PET-MAD-S 1.6 (machine-learned potential) predicts that MgYZnGa in F-43m, No. 216 has a lowest zone-center optical phonon frequency (negative if imaginary) of 108.7 cm^-1. PET-MAD-S 1.6 (machine-learned potential) predicts that ordered Zn0.5Cd0.5I2 in P2221, No. 17 has a lowest zone-center optical phonon frequency (negative if imaginary) of 25.66 cm^-1. PET-OMAD-S (machine-learned potential) predicts that Mg3Sn3S2Se4 in P-3m1 has a lowest zone-center optical phonon frequency (negative if imaginary) of 43.23 cm^-1. optB88-vdW predicts that SrSnS2 in P4/mmm (on the lattice of CaSnS2) has a lowest zone-center optical phonon frequency (negative if imaginary) of -25.20 cm^-1. MACE-MPA-0+D3(BJ) (machine-learned potential) gives 2-manganese tetraphosphide a lowest zone-center optical phonon frequency (negative if imaginary) of 99.61 cm^-1. DFT (PBEsol) gives VRh in Pmma, No. 51 (in the unit cell of CrRh) a lowest zone-center optical phonon frequency (negative if imaginary) of 99.12 cm^-1. r2SCAN meta-GGA predicts that Hg5S2Te3 in Imm2 has a lowest zone-center optical phonon frequency (negative if imaginary) of 14.00 cm^-1. r2SCAN+D3(BJ)-ATM gives ScHfTaO6 in P42nm, No. 102 a lowest zone-center optical phonon frequency (negative if imaginary) of 64.41 cm^-1, an average electronic part of the relative permittivity of 4.667, a long-wavelength index of refraction (isotropic average) of 2.160 and a linear birefringence (e-ray index minus o-ray index) of 0.118. HISS gives SrCa2F6 in P-31m, No. 162 (-0.8% (0001) biaxial strain) a lowest zone-center optical phonon frequency (negative if imaginary) of 87.67 cm^-1. SG4 gives Bi2Se2Te in I4/mmm, No. 139 a lowest zone-center optical phonon frequency (negative if imaginary) of -56.18 cm^-1. HSE06 hybrid DFT gives RuB in P-6m2 (+1% biaxial strain in the (10-10) plane) a lowest zone-center optical phonon frequency (negative if imaginary) of 525.2 cm^-1. r2SCAN meta-GGA predicts that TaW2B6 in R-3m, No. 166 (-0.5% strain applied along the [11-20] axis) has a lowest zone-center optical phonon frequency (negative if imaginary) of 97.41 cm^-1. r2SCAN meta-GGA gives Y2CuAgSn in Amm2, No. 38 (at p = 2 GPa) a lowest zone-center optical phonon frequency (negative if imaginary) of 75.32 cm^-1. HSE06 hybrid DFT gives GdSH in P63/mmc, No. 194 a lowest zone-center optical phonon frequency (negative if imaginary) of 95.13 cm^-1. PET-OMAD-S (machine-learned potential) gives Tl2AgRhH6 in P-3m1, No. 164 a lowest zone-center optical phonon frequency (negative if imaginary) of -211.8 cm^-1. r2SCAN meta-GGA predicts that D019 WIr3 in P63/mmc has a lowest zone-center optical phonon frequency (negative if imaginary) of 99.20 cm^-1. SevenNet-l3i5 (machine-learned potential) gives B4NAs2Bi in I-4 a lowest zone-center optical phonon frequency (negative if imaginary) of 135.9 cm^-1. r2SCAN meta-GGA gives AuPbAsO4 in P-1 a lowest zone-center optical phonon frequency (negative if imaginary) of 42.33 cm^-1, an average electronic part of the relative permittivity of 4.500 and a long-wavelength index of refraction (isotropic average) of 2.121. PET-OMat-S (machine-learned potential) gives MgIrGa in I4mm, No. 107 (-1% (001) biaxial strain) a lowest zone-center optical phonon frequency (negative if imaginary) of 166.2 cm^-1. DFT (PBEsol) gives Y2CN2O2 in P-3m1 a lowest zone-center optical phonon frequency (negative if imaginary) of 120.2 cm^-1, an orientation-averaged phonon thermal conductivity at 300 K of 9.445 W/m-K, a κph(300 K) perpendicular to the c axis of 10.76 W/m-K and a Tr(κL)/3 at 300 K with zero isotopic mass variance of 9.448 W/m-K. DFT (PBEsol) predicts that Cd2TaAlB8 in P6/mmm has a lowest zone-center optical phonon frequency (negative if imaginary) of -64.38 cm^-1. r2SCAN meta-GGA gives TiTaAl2 in Cmmm, No. 65 a lowest zone-center optical phonon frequency (negative if imaginary) of 130.9 cm^-1, a λe-ph of 0.436 and an electron MFP at 300 K of 7.419 nm. DFT (PBEsol) gives ordered NbAs0.25P0.75 in C2, No. 5 a lowest zone-center optical phonon frequency (negative if imaginary) of 145.8 cm^-1. DFT (PBEsol) predicts that ordered Cd0.25Zn0.75S in Amm2, No. 38 (+1.6% (001) biaxial strain) has a lowest zone-center optical phonon frequency (negative if imaginary) of 52.53 cm^-1, an average electronic part of the relative permittivity of 6.214 and a long-wavelength index of refraction (isotropic average) of 2.493.